First-principles data

rev-vdW-DF2 on r2SCAN+rVV10 geometries gives single Cs atom on free-standing monolayer 1H-WS$_{2}$ with a V_WS3 vacancy complex (one W and three neighbouring S, cut from the upper face) (remark: not checked against measurements) a barrier to pass through the sheet from where it lands (from above) of 5.14 eV and a barrier to pass through the sheet from where it lands (from below) of 5.17 eV.
rev-vdW-DF2 on r2SCAN+rVV10 geometries predicts that a single Li adatom on free-standing pristine graphene under 2% biaxial tensile strain (remark: not checked against measurements) has a barrier to pass through the sheet from where it lands of 6.62 eV.
HSE06-D3(BJ) on r2SCAN+rVV10 geometries gives one Si atom on free-standing monolayer h-BN with a four-atom hole (one B and its three neighbours) (remark: r2SCAN+rVV10 missed the one such barrier measured; bonds of the sheet break open; only between two bound sites, not for getting free; leaving the opening costs more; partly strain, at r2SCAN+rVV10's lattice constant) a barrier to pass through the sheet from where it lands of 1.63 eV.
HSE06-D3(BJ) on r2SCAN+rVV10 geometries gives one Se atom on free-standing monolayer h-BN with a four-atom hole (one N and its three neighbours) whose 6 rim atoms are replaced by O (remark: r2SCAN+rVV10 missed the one such barrier measured; the atom probably desorbs more easily than it passes; partly strain, at r2SCAN+rVV10's lattice constant) a barrier to pass through the sheet from where it lands of 1.41 eV.
rev-vdW-DF2 on r2SCAN+rVV10 geometries predicts that single Pb atom on free-standing monolayer 1H-WSe$_{2}$ with one Se of the top layer substituted by O (remark: not checked against measurements; assumes that the spin changes freely) has a barrier to pass through the sheet from where it lands (from above) of 5.77 eV and a barrier to pass through the sheet from where it lands (from below) of 5.54 eV.
r2SCAN+rVV10 predicts that one Zr atom on free-standing monolayer 1H-MoS2 with a 21.8° tilt boundary of pentagons and heptagons, with Mo-Mo bonds (remark: not checked against measurements; assumes that the spin changes freely; leaving the opening costs more) has a barrier to pass through the sheet from where it lands of 2.06 eV.
RPBE-D3(0) on r2SCAN+rVV10 geometries predicts that one S atom on free-standing monolayer h-BN with a four-atom hole (one N and its three neighbours) whose 6 rim atoms are replaced by O (remark: r2SCAN+rVV10 missed the one such barrier measured; a lower path may be missing; the atom probably desorbs more easily than it passes; partly strain, at r2SCAN+rVV10's lattice constant) has a barrier to pass through the sheet from where it lands of 1.30 eV.
rev-vdW-DF2 on r2SCAN+rVV10 geometries gives one K atom on substrate-free monolayer 1H-MoSe$_{2}$ with a Mo-centred vacancy complex that includes all six Se neighbours, three from each face (remark: not checked against measurements; the empty opening is metastable; leaving the opening costs more) a barrier to pass through the sheet from where it lands of 0.84 eV.
RPBE on r2SCAN+rVV10 geometries predicts that one Pb atom on free-standing pristine monolayer InSe (remark: not checked against measurements) has a barrier to pass through the sheet from where it lands of 1.94 eV.
HSE06+rVV10 on r2SCAN+rVV10 geometries predicts that Au single atom on free-standing 1L 1H-MoS$_{2}$ with an opposite-face S divacancy at minimum separation, at 6% biaxial tensile strain (remark: not checked against measurements; leaving the opening costs more; this method shows no barrier at that structure) has a barrier to pass through the sheet from where it lands of -0.04 eV.
HSE06+rVV10 on r2SCAN+rVV10 geometries predicts that one Cs atom on free-standing monolayer 1H-WSe2 with two neighbouring empty Se columns (remark: not checked against measurements) has a barrier to pass through the sheet from where it lands of 2.88 eV.
HSE06+rVV10 on r2SCAN+rVV10 geometries gives a single In adatom on free-standing pristine graphene under 2% biaxial tensile strain (remark: not checked against measurements) a barrier to pass through the sheet from where it lands of 11.75 eV.